Computed values

defect complex of Mg_Zn and H near the interface of amorphous Al$_2$O$_3$ on amorphous InGaZn$_4$O$_7$, 2.4 Å into the amorphous InGaZn4O7 from interface 1 by HSE06 (remark: one site in one model; shallow levels aren't counted) -> equilibrium charge state over the entire bandgap of amorphous InGaZn$_4$O$_7$ 1 e